Crystal; System; Theory; Separation of the tin and fluorine atoms between which the reaction forms a bond [Å]; Sn–F Mayer BO (bond made in the reaction)
gas-phase ligand-exchange TS for HfF4 + SnCl4 → HfClF3 + SnCl3F; singlet path, step 1 of 2; ωB97X-D3(BJ); 2.06; 0.42